DFT results

| Crystal | Space group | System | Functional | Remark | Specific surface energy [J/m^2] |
|---|---|---|---|---|---|
| BaPd₅Ga₂(100) slab | Immm | 9.9 Å thin film | HSE06 | doubtful: it includes the strain energy of another functional's geometry | 0.96 |